formula, symmetry, functional, ΔHf [eV/atom]
Ag3AuSn2S4Te2, P1, DFT (PBEsol), -0.14